First-principles data

At the HSE06 hybrid DFT level, wurtzite AlN with Mg on 8.33% of the cation sites and Hf on 8.33% of the cation sites (stress-free, one quasi-random Al40Mg4Hf4N48 cell, single domain) (remark: not checked against measurements) shows a stress-form piezoelectric constant (e33) of 1.92 C/m², a stress-form piezoelectric constant (e31) of -0.66 C/m², a stress-form piezoelectric constant (e15) of -0.31 C/m² and an effective piezoelectric stress coefficient e31,f of a clamped film of -1.41 C/m².
According to r2SCAN+rVV10, wurtzite Al0.75Sc0.25N with La on 2.08% of the cation sites (stress-free, one quasi-random Al35Sc12LaN48 cell, single domain) (remark: not checked against measurements) has a stress-form piezoelectric constant (e33) of 2.22 C/m², a stress-form piezoelectric constant (e31) of -0.70 C/m², a stress-form piezoelectric constant (e15) of -0.34 C/m² and an effective piezoelectric stress coefficient e31,f of a clamped film of -1.83 C/m².
According to DFT-LDA, the polar Pca2₁ phase of ZrO2 with 3.12 cat.% Ba and compensating vacancies on 1.56% of O sites (one Zr31BaO63 quasi-random supercell as a single-domain (111) film, equibiaxial strain of 0%, Voigt axes set with 1 on the long axis and 3 on the polarization vector counted from the fluorite structure) (remark: not checked against measurements) has a stress-form piezoelectric constant (e33) of -1.86 C/m², a stress-form piezoelectric constant (e31) of -1.17 C/m², a stress-form piezoelectric constant (e32) of -1.92 C/m², a stress-form piezoelectric constant (e15) of -0.17 C/m² and a stress-form piezoelectric constant (e24) of 0.69 C/m².
According to DFT (PBEsol), polar orthorhombic ZrO2 (No. 29) with 3.12% of the anions replaced by N and 1.56% of the O sites vacant to balance charge (Zr32O61N2 cell, single-domain (111) film at 0% equibiaxial strain, index 1 for the long axis and 3 for the direction of polarization with respect to fluorite) (remark: not checked against measurements) has a stress-form piezoelectric constant (e33) of -1.23 C/m², a stress-form piezoelectric constant (e31) of -1.25 C/m², a stress-form piezoelectric constant (e32) of -1.54 C/m², a stress-form piezoelectric constant (e15) of -0.19 C/m² and a stress-form piezoelectric constant (e24) of 0.74 C/m².
According to DFT (PBEsol), wurtzite AlN co-doped with Ca (8.33% of cation sites) and Si (8.33% of cation sites) ((0001) film, +1% epitaxial strain, one Al40Ca4Si4N48 SQS supercell, single-domain state) (remark: not checked against measurements) has a stress-form piezoelectric constant (e33) of 1.80 C/m², a stress-form piezoelectric constant (e31) of -0.52 C/m², a stress-form piezoelectric constant (e15) of -0.32 C/m² and an effective piezoelectric stress coefficient e31,f of a clamped film of -1.21 C/m².
According to r2SCAN+rVV10, polar orthorhombic (Pca21) HfO2 with Sc on 6.25% of the cation sites and W on 3.12% of the cation sites (stress-free, one quasi-random Hf29Sc2WO64 cell, single domain, axis 1 the long one and 3 along the polarization as counted from fluorite) (remark: not checked against measurements) has a stress-form piezoelectric constant (e33) of -1.44 C/m², a stress-form piezoelectric constant (e31) of -1.83 C/m², a stress-form piezoelectric constant (e32) of -1.53 C/m², a stress-form piezoelectric constant (e15) of -0.28 C/m² and a stress-form piezoelectric constant (e24) of 0.64 C/m².
At the DFT-LDA level, Pca2₁ ZrO2 with La on 12.5% and Ta on 12.5% of the cation sites (stress-free, one Zr24La4Ta4O64 SQS, monodomain, 1 = long axis, 3 = polarization direction with fluorite as the nonpolar reference) (remark: not checked against measurements; functionals disagree widely) shows a stress-form piezoelectric constant (e33) of -1.60 C/m².
According to HSE06 hybrid DFT, the polar Pca2₁ phase of Hf0.5Zr0.5O2 with 12.5 cat.% In and compensating vacancies on 3.12% of O sites (stress-free, one Hf14Zr14In4O62 SQS, monodomain, 1 = long axis, 3 = polarization direction with fluorite as the nonpolar reference) (remark: not checked against measurements; functionals disagree widely) has a stress-form piezoelectric constant (e33) of -0.79 C/m².
At the DFT (PBEsol) level, wurtzite AlN with Mg on 8.33% of the cation sites and Zr on 8.33% of the cation sites ((0001) film at +2% biaxial strain, one quasi-random Al40Mg4Zr4N48 cell, single domain) (remark: not checked against measurements) shows a stress-form piezoelectric constant (e33) of 2.60 C/m², a stress-form piezoelectric constant (e31) of -0.61 C/m², a stress-form piezoelectric constant (e15) of -0.21 C/m² and an effective piezoelectric stress coefficient e31,f of a clamped film of -1.94 C/m².
At the DFT (PBEsol) level, the polar Pca2₁ phase of ZrO2 with 6.25 cat.% La and compensating vacancies on 1.56% of O sites (one Zr30La2O63 quasi-random supercell as a single-domain (111) film, equibiaxial strain of -1%, Voigt axes set with 1 on the long axis and 3 on the polarization vector counted from the fluorite structure) (remark: not checked against measurements) shows a stress-form piezoelectric constant (e33) of -1.72 C/m², a stress-form piezoelectric constant (e31) of -1.23 C/m², a stress-form piezoelectric constant (e32) of -1.79 C/m², a stress-form piezoelectric constant (e15) of -0.27 C/m² and a stress-form piezoelectric constant (e24) of 0.75 C/m².
According to HSE06 hybrid DFT, wurtzite AlN co-doped with In (8.33% of cation sites) and La (8.33% of cation sites) (zero external stress, random alloy modelled by one Al40In4La4N48 SQS, no domain walls) (remark: not checked against measurements) has a stress-form piezoelectric constant (e33) of 1.44 C/m², a stress-form piezoelectric constant (e31) of -0.58 C/m², a stress-form piezoelectric constant (e15) of -0.46 C/m² and an effective piezoelectric stress coefficient e31,f of a clamped film of -1.05 C/m².
At the DFT (PBEsol) level, polar orthorhombic (Pca21) ZrO2 with Y on 3.12% of the cation sites and Ta on 3.12% of the cation sites (stress-free, one quasi-random Zr30YTaO64 cell, single domain, axis 1 the long one and 3 along the polarization as counted from fluorite) (remark: not checked against measurements) shows a stress-form piezoelectric constant (e33) of -1.58 C/m², a stress-form piezoelectric constant (e31) of -1.65 C/m², a stress-form piezoelectric constant (e32) of -1.78 C/m², a stress-form piezoelectric constant (e15) of -0.26 C/m² and a stress-form piezoelectric constant (e24) of 0.79 C/m².